Computed values

r2SCAN+rVV10 predicts that the reaction La-O + CH3OH → La-OCH3 + H-O of one molecule with one La-O bond in LaAlO3 with an amorphous structure (at one 2.64 Å bond picked as typical, with the attacked La bonded to 7 O, and the leaving O to 2 Al and 1 La at angles of 92° and 113° to the bond, in the product) (remark: a learned potential made the glass; other bonds change too; the attacked bond doesn't fully break) has a Bader charge of the attacked La of 2.12 e, a Bader charge of the leaving O of -1.50 e, a Bader charge of the molecule's O of -1.31 e and a Bader charge of the transferred H of 0.64 e.
r2SCAN with half a core hole gives an O atom (neighbours Zn at 1.96 Å (which has 4 O), Zn at 1.99 Å (3 O), Zn at 2.06 Å (4 O), Zn at 2.10 Å (5 O); 2.49 Å from the defect) at an O vacancy (charge 0; the missing O was bonded to 1 Ga and 2 Zn; nearest metals Zn at 1.6 Å, Zn at 1.6 Å, Ga at 1.6 Å, Zn at 3.2 Å and Zn at 3.4 Å) in amorphous Ga-Zn oxide (Ga:Zn = 1:5) (1 eV broadening, energy scale calibrated to ZnO's measured peak) (remark: not checked against measurements; a learned potential made the glass) a peak cross-section of the O K-edge absorption (1st of 3 peaks) of 1.21 Mb, a peak cross-section of the O K-edge absorption (2nd of 3 peaks) of 0.69 Mb and a peak cross-section of the O K-edge absorption (3rd of 3 peaks) of 0.76 Mb.
LAK ΔSCF on r2SCAN geometries predicts that a Zn atom (with a share of the trapped electrons; neighbours O at 1.92, 1.95 and 2.29 Å; nearest metal Zn at 2.43 Å; 2.55 Å from the defect) at interstitial H (charge -1; as a hydroxyl; nearest metals Zn at 2.4 Å, Zn at 2.4 Å, Zn at 2.5 Å, Zn at 2.6 Å and Zn at 2.6 Å) in amorphous In-Zn oxide (In:Zn = 1:5) (remark: not checked against measurements; a learned potential made the glass; it may ionize in a larger cell; metals trap two of the electrons, and in HSE06 such forms are almost never as stable as charge +1; includes a lasting rearrangement of the glass; without the cell's charged background, about 0.2 eV higher per unit of positive charge) has a core-level Zn 2p binding-energy shift (relative to its element's mean in the defect-free film) of -0.09 eV.
r2SCAN predicts that a Zn atom (bonded to 4 O; 2.17 Å from the defect) at interstitial H (charge -1; as a hydroxyl; nearest metals Zn at 2.2 Å, In at 2.3 Å, In at 2.4 Å, In at 2.6 Å and Zn at 2.7 Å) in In-Zn-O in the amorphous phase (In:Zn at. ratio 2:1) (remark: not checked against measurements; a learned potential made the glass; it may ionize in a larger cell; metals trap two of the electrons, and in HSE06 such forms are almost never as stable as charge +1; includes a lasting rearrangement of the glass; without the cell's charged background, about 0.2 eV higher per unit of positive charge; with the core hole its sign may differ) has an initial-state Zn 1s binding-energy shift (relative to its element's mean in the defect-free film) of 0.65 eV and an initial-state Zn 1s binding-energy shift (relative to the same atom without the defect) of 0.11 eV.
PBEsol (partly with r2SCAN force constants) + T-matrix and Boltzmann transport predicts that a Co interstitial in 4H-SiC (P63mc) (4H polytype, charge +1, 2 unpaired electrons, no free-carrier scattering, averaged over directions) (remark: the same calculation in r2SCAN missed its lab check on dopants that give free carriers; the defect's scattering is probably a little low; leaves out scattering by the defect's spin or reorientation) has a lattice thermal conductivity at 300 K (1e17 defects/cm³) of 423 W/(m K), a lattice thermal conductivity at 300 K (1e18 defects/cm³) of 405 W/(m K), a lattice thermal conductivity at 300 K (1e19 defects/cm³) of 325 W/(m K) and a lattice thermal conductivity at 300 K (1e20 defects/cm³) of 179 W/(m K).
HSE06 (relaxed in HSE06) + transition-state theory with r2SCAN prefactors gives H interstitial in 2:1:3 (In:Ga:Zn) amorphous In-Ga-Zn oxide (162-atom sample no. 7) (remark: a learned potential made the glass; the activation energy is too high, to judge by measurements) a log10 of the diffusivity's Arrhenius prefactor in cm²/s (charge +1, 100 to 400 °C) of -1.8.
r2SCAN predicts that a Ga vacancy with added 2 H near the interface of Si3N4 on the polar faces of Al0.25Ga0.75N (3.2 Å into the Al0.25Ga0.75N from interface 1, the metal face, (0001), of Al0.25Ga0.75N against Si3N4) (remark: one site in one model; not checked against measurements) has a binding energy (positive if bound) relative to 2 separate atoms of interstitial H 5.8 Å into the Al0.25Ga0.75N (Fermi level at mid-gap of Al0.25Ga0.75N) of 5.54 eV and a binding energy (positive if bound) relative to 2 separate atoms of interstitial H 5.8 Å into the Al0.25Ga0.75N (Fermi level at the CBM of Al0.25Ga0.75N) of 4.96 eV.
HSE06 gives O vacancy decorated with 2 H atoms near the amorphous La2O3/amorphous SiO2 interface (0.5 Å into the amorphous La2O3 from interface 1) (remark: one site in one model; a nearby site is lower; a lower state of another sort isn't counted; includes a wider rearrangement of the stack; a lower structure may be missing; the passivant doesn't stay bonded at the defect; binding against interstitial H probably comes from the glass's unlike sites, not an attraction; an unsure charge correction; not checked against measurements) a binding energy (positive if bound) relative to 2 separate atoms of interstitial H 3.5 Å into the amorphous SiO2 (Fermi level at mid-gap of amorphous La2O3) of 0.92 eV.
r2SCAN+rVV10 gives the etch step (*C)2(*CH)CH + HF(g) → (*C)2CHF + *CH2 (HF breaking the C-C dimer bond) on C(100)-(2×1):H diamond with one H per dimer C (1.01 nm² cell) a change in the cell's outward dipole (at the transition state, from the surface before the step) of -0.84 e Å and a change in the cell's outward dipole (with the products adsorbed, from the surface before the step) of -0.16 e Å.
r2SCAN predicts that interstitial oxygen near the interface between amorphous Al2O3 and the underlying amorphous SiO2 (0.1 Å into the amorphous SiO2 from interface 2, bonded to 1 Al + 1 O at charge +1, bonded to 3 Al at charge -2, Fermi level at the VBM of amorphous Al2O3, against O2 molecules) (remark: one site in one model; not checked against measurements) has a formation energy (charge 0) of 0.69 eV, a formation energy (charge -1) of 1.43 eV and a formation energy (charge -2) of 2.04 eV.
r2SCAN gives amorphous Al2O3 with one added Au atom (charge +3, mean over cells' lowest sites) (remark: a learned potential made the glass) a Bader charge of Au of 1.15 e and a net spin moment of 0.0 μB.
HSE06 predicts that a missing O atom in hexagonal GeO2 (net spin 1 μB at charge +1 and 0 μB at charge 0, in a metastable form at charge 0) (remark: one charge is never the lowest (negative U); such values missed their lab check) has a relaxation energy (charge +1, from the geometry of charge 0) of 1.33 eV, a Huang Rhys factor (charge +1, from the geometry of charge 0) of 50, an effective phonon energy (charge +1, along the +1/0 configuration coordinate) of 22 meV, a relaxation energy (charge 0, from the geometry of charge +1) of 1.33 eV, a Huang Rhys factor (charge 0, from the geometry of charge +1) of 47 and an effective phonon energy (charge 0, along the +1/0 configuration coordinate) of 24 meV.
PBEsol gives Ru (Fm-3m) (under a constant hydrostatic pressure of 4 GPa) a lattice constant a of 3.755 Å.
B3LYP-D4/C-PCM gives the transition state in the aqueous oxidation of the Si-Ge bond of SiH2(GeH3)-GeH3 (a cluster model of SiGe) by H2O2 (1 further explicit water, etchant at 1 mol/L, one-step oxidation; at this point: Si-O forms, Ge-O forms, Si-Ge breaks and O-O breaks) a Si-Ge distance (bond to the leaving group) of 2.398 Å, a magnitude of the imaginary frequency of 86 cm-1, a Si-O distance (forming bond) of 2.250 Å and an angle between the forming bond and the bond to the leaving group of 78 degrees.
HSE06 predicts that the Hf-vacancy pair (Hf_Al–V_Al) in corundum (Al2O3) (charge 0, spin 1, about C1 symmetry, nucleus: Hf with 6 O at 1.90 to 2.25 Å, part of the defect, 3.48 Å from the atom with the most spin) (remark: the isotropic part lacks core polarization) has an isotropic ¹⁷⁷Hf hyperfine coupling a of -0.49 MHz and an axial ¹⁷⁷Hf hyperfine coupling b (A∥ = a + 2b) of 0.04 MHz.
LAK on r2SCAN geometries gives an O atom (bonded to 1 In and 2 Ga; 3.13 Å from the defect) at an O vacancy holding two H (charge 0; as two H on metals; the missing O was bonded to 3 In and 1 Ga; nearest metals Ga at 1.9 Å, In at 2.3 Å, In at 2.4 Å, In at 2.8 Å and Zn at 3.3 Å) in amorphous InGaZnO4 with a low mass density of 5.53 g cm⁻³ (remark: such values missed their lab check; a learned potential made the glass; includes a lasting rearrangement of the glass) a quadrupole coupling C_Q of ¹⁷O of 3.87 MHz.
r2SCAN gives the nitrogen vacancy with an added hydrogen atom near the interface of Si3N4 deposited on the polar faces of GaN (1.4 Å into the GaN from interface 1, the Ga face, (0001), of GaN against Si3N4) (remark: one site in one model; the glass itself may hold the carrier; the passivant doesn't stay bonded at the defect; the defect moves or rebonds away from this site; its depth differs with its charge; the same calculation in HSE06 missed its lab check) a transition level above valence band of GaN (+2/+1) of 1.39 eV and a transition level above valence band of GaN (+1/0) of 1.61 eV.
HSE06 on r2SCAN geometries gives an H atom (neighbours Ga at 1.54 Å (which has 3 O), Zn at 2.16 Å (4 O); nearest O at 2.37 and 2.79 Å) at interstitial H (charge -1; as H on metal; nearest metals Ga at 1.5 Å, Zn at 2.2 Å, Ga at 2.7 Å, Ga at 3.2 Å and Zn at 3.7 Å) in Ga-Zn-O in the amorphous phase (Ga:Zn at. ratio 2:1) (remark: such values missed their lab check, which had only other elements; a learned potential made the glass; usually not the lowest form at this charge) a quadrupole coupling C_Q of ²H of 0.081 MHz and a field-gradient asymmetry η of 0.11.
PBEsol on r2SCAN geometries gives interstitial W in Ni3Si (Pm-3m) (remark: not checked against measurements; it pushes an atom of Ni off its site) a solution energy (against bulk W) of 5.02 eV.
rev-vdW-DF2 gives C in a subsurface interstice of ferromagnetic Ni(111) (2.1 C atoms/nm², most stable site up to 2.15 Å deep) a vibrational frequency of C in the fixed host (lowest of three modes) of 607 cm⁻¹, a vibrational frequency of C in the fixed host (middle of three modes) of 609 cm⁻¹ and a vibrational frequency of C in the fixed host (highest of three modes) of 639 cm⁻¹.
LC-ωPBE-D3(BJ)/SMD//B3LYP-D4 predicts that the reaction of F⁻ in water that breaks the Si-O bond of Si(C2H5)(CH3)2-OSiH3 (cluster model of a silylated oxide or low-k film) (3 further explicit waters, etchant at 1 mol/L, an alternative to the lowest path found, direct path with no adduct) (remark: this method missed its lab check) has a Gibbs energy barrier at 25 °C (largest rise from the reactants or any minimum reached first) of 102.9 kJ/mol.
r2SCAN predicts that an O atom (bonded to 1 In and 2 Ga; 2.75 Å from the defect) at interstitial H (charge -1; as a hydroxyl; nearest metals Ga at 2.4 Å, In at 2.6 Å, Ga at 2.7 Å, Ga at 2.8 Å and Ga at 3.1 Å) in amorphous In-Ga oxide (In:Ga = 1:2) (remark: such values missed their lab check; a learned potential made the glass; metals trap two of the electrons, and in HSE06 such forms are almost never as stable as charge +1; includes a lasting rearrangement of the glass) has a quadrupole coupling C_Q of ¹⁷O of 5.18 MHz and a field-gradient asymmetry η of 0.26.
optB88-vdW//rev-vdW-DF2 gives the surface reaction MoCl4* + SiI3* → MoCl3* + SiClI3* on the Si-terminated (10-11) surface of hexagonal MoSi2 (remark: the same calculation in rev-vdW-DF2 missed its lab check; the surface itself rearranges; an adsorbate has partly split; a lower path, on which other bonds change too, may exist) an activation barrier from the separately adsorbed reactants of 1.44 eV.
G0W0@ωB97X-D3(BJ)//ωB97X-D3(BJ) gives gaseous WO2S (name: dioxosulfidotungsten) (remark: not checked against measurements) a binding energy of occupied level 1 (counted from the highest, with levels of like energy grouped) of 9.9 eV, a binding energy of occupied level 2 (counted from the highest, with levels of like energy grouped) of 10.5 eV, a binding energy of occupied level 3 (counted from the highest, with levels of like energy grouped) of 11.6 eV, a binding energy of occupied level 4 (counted from the highest, with levels of like energy grouped) of 11.7 eV, a binding energy of occupied level 5 (counted from the highest, with levels of like energy grouped) of 13.2 eV and a binding energy of occupied level 6 (counted from the highest, with levels of like energy grouped) of 13.4 eV.